DFT results

Within r2SCAN+rVV10, monoclinic SrLaBr5 in P21/m, no. 11 is found to have a cell volume per atom of 33.8 A^3/atom.
tetragonal BaPtZnIn2 in P4/nmm, no. 129 was studied in DFT (r2SCAN), where its cell volume per atom equals 25.1 A^3/atom.